DFT results

When TiTeSe in P2/m is calculated with r²SCAN+rVV10, the ε″ (interband, 0.5 eV) is 23, the ε″ (interband, 0.75 eV) is 18, the ε″ (interband, 1 eV) is 18, the ε″ (interband, 1.25 eV) is 19, the ε″ (interband, 1.5 eV) is 16 and the ε″ (interband, 2 eV) is 9.2.

We ran r2SCAN on Au2InSb in P-6m2 and found that its ε″ (interband, 3 eV) is 9.7 and its ε″ (interband, 5 eV) is 4.2.

When the Mo-Rh-Cu compound MoRh2Cu in No. 59 is calculated with r2SCAN, the ε″ (interband, 0.5 eV) is 86, the ε″ (interband, 0.75 eV) is 67, the ε″ (interband, 1 eV) is 49, the ε″ (interband, 1.25 eV) is 44, the ε″ (interband, 1.5 eV) is 37 and the ε″ (interband, 2 eV) is 40.

When SrCa2RhIn in P4/mmm is calculated with r2SCAN, the ε″ (interband, 0.5 eV) is 41, the ε″ (interband, 0.75 eV) is 20, the ε″ (interband, 1 eV) is 15, the ε″ (interband, 1.25 eV) is 13, the ε″ (interband, 1.5 eV) is 12 and the ε″ (interband, 2 eV) is 10.

We ran r2SCAN on strontium rhodium iridium germanide (Sr2RhIr3Ge4) in No. 115 and found that its ε″ (interband, 3 eV) is 8.1 and its ε″ (interband, 5 eV) is 5.3.

We ran r2SCAN on the Mg-Cd-Ga compound Mg6Cd2Ga in No. 189 and found that its ε″ (interband, 0.5 eV) is 97, its ε″ (interband, 0.75 eV) is 72, its ε″ (interband, 1 eV) is 54, its ε″ (interband, 1.25 eV) is 67, its ε″ (interband, 1.5 eV) is 54 and its ε″ (interband, 2 eV) is 25.

We ran r2SCAN on barium tantalum niobium oxide (BaTa2Nb2O6) in No. 123 and found that its ε″ (interband, 0.5 eV) is 5.2, its ε″ (interband, 0.75 eV) is 5.3, its ε″ (interband, 1 eV) is 3.5, its ε″ (interband, 1.25 eV) is 6.9, its ε″ (interband, 1.5 eV) is 7.5 and its ε″ (interband, 2 eV) is 8.6.

We ran r2SCAN on nickel palladium aluminum phosphide (NiPd4AlP) in No. 123 and found that its ε″ (interband, 3 eV) is 10 and its ε″ (interband, 5 eV) is 6.0.

When the Ba-Y-Zn compound BaYZn2 in No. 123 is calculated with r2SCAN, the ε″ (interband, 3 eV) is 7.1 and the ε″ (interband, 5 eV) is 3.9.

When the La-Pt-Zn compound LaPt2Zn in No. 166 is calculated with r2SCAN, the ε″ (interband, 0.5 eV) is 41, the ε″ (interband, 0.75 eV) is 58, the ε″ (interband, 1 eV) is 37, the ε″ (interband, 1.25 eV) is 22, the ε″ (interband, 1.5 eV) is 19 and the ε″ (interband, 2 eV) is 18.

We ran r2SCAN on Cu4Zn3Al2 in P-3m1 and found that its ε″ (interband, 3 eV) is 18 and its ε″ (interband, 5 eV) is 5.3.

When the La-Al compound LaAl8 in No. 139 is calculated with r2SCAN, the ε″ (interband, 3 eV) is 14 and the ε″ (interband, 5 eV) is 3.8.